First-principles data

Compound  Case  Functional  Remark  Segregation energy from a substitutional site in bulk Rh (negative if bound) [eV]
Zr at the Σ3 (112)[1-10] symmetric tilt grain boundary in fcc Rh  substituting for Rh 1.4 Å from the boundary plane, one solute atom per 0.71 nm²  r²SCAN  this method missed its lab check  0.06